Crystal	Space group	Theory	Result
Zr4C3P	P63/mmc, hexagonal	r2SCAN	reflectivity for light of wavelength 450 nm 44 %; reflectivity for light of wavelength 550 nm 43 %; reflectivity for light of wavelength 633 nm 40 %; reflectivity for light of wavelength 650 nm 40 %
CaPdF4	I-4m2	r2SCAN	calculated smallest direct band-gap energy Eg,dir 2.30 eV
ScZnIn	P63/mmc, hexagonal	r2SCAN	magnetization M 0.0 μB/atom
CuPtTeO6	C2/c, monoclinic	r2SCAN shifted to the HSE06 gap	refractive index in the long-wavelength limit 2.32; high-frequency dielectric constant 5.39; n at 589 nm 2.46; long-wavelength birefringence 0.189; birefringence (λ = 589 nm) 0.217; direct absorption onset at α = 1 μm⁻¹ 2.66 eV
CsRb2NpF8	I-4m2, tetragonal	r2SCAN shifted to the HSE06 gap	direct absorption onset at α = 1 μm⁻¹ 5.27 eV; calculated excess of the optical onset over the energy gap 1.89 eV; direct absorption onset at α = 10 μm⁻¹ 5.35 eV; direct absorption coefficient at 589 nm 0.00 per μm; photovoltaic efficiency limit of a 0.5 μm film from direct optical transitions 0.1 %
La2Au4Ge3Bi	P-4m2, tetragonal	r2SCAN	La 5d PDOS per atom integrated over occupied states 2.1; occupied La 5d band centre relative to EF -2.65 eV; La 4f PDOS per atom integrated over occupied states 0.2; occupied La 4f band centre relative to EF -1.90 eV; Au 5d PDOS per atom integrated over occupied states 9.6; occupied Au 5d band centre relative to EF -5.16 eV
C6H6BFO2	P21/c, monoclinic	r2SCAN+rVV10	E_above_hull 225 meV/atom; E_coh per atom 5.17 eV per atom; crystallographic density Dx 1.59 g/cm^3
Zr2Ti2GaC3	P63/mmc, hexagonal	r2SCAN	second-order elastic constant C11 378 GPa; second-order elastic constant C12 86.3 GPa; second-order elastic constant C13 82.1 GPa; second-order elastic constant C33 298 GPa; second-order elastic constant C44 128 GPa